DFT results

[DFT-LDA] AgZnCdAlS4 in I-4: bulk modulus = 79 GPa
[MACE-MPA-0 (machine-learned potential)] Mg4ScZn5 in P4/mmm: bulk modulus = 46 GPa
[GGA-PBEsol] TiRuCoGe in F-43m: bulk modulus = 226 GPa
[PET-OMat-S (machine-learned potential)] PtZn4Co4 in Cm: bulk modulus = 138 GPa
[SevenNet-0 (machine-learned potential)] Fe4Pd3Ni in C2/m: bulk modulus = 84 GPa
[MACE-MPA-0 (machine-learned potential)] Hf4BiAsP2 in P-6m2: bulk modulus = 130 GPa
[PET-OMAD-S (machine-learned potential)] ordered In0.25Ga0.75P0.25Sb0.75 in P1: bulk modulus = 51 GPa
[DFT-LDA] Tl3AsSeS2 in Cm: bulk modulus = 32 GPa
[GGA-PBEsol] Hf2N in P-3m1: bulk modulus = 184 GPa
[GGA-PBEsol] MnCrIr6 in P-6m2: bulk modulus = 338 GPa
[SevenNet-l3i5 (machine-learned potential)] Sc4RhNi2 in R-3m: bulk modulus = 91 GPa
[PET-OMat-S (machine-learned potential)] GaB4As5 in Imm2: bulk modulus = 108 GPa
[GGA-PBEsol] Co2NiAg in P4mm: bulk modulus = 186 GPa
[MACE-MPA-0 (machine-learned potential)] CoB2O4 in C2/c (remark: not the ground state): bulk modulus = 164 GPa
[GGA-PBEsol] Au3SnSb2 in I4/mmm: bulk modulus = 91 GPa
[r²SCAN] Zr6C2N3O in C2/m: bulk modulus = 237 GPa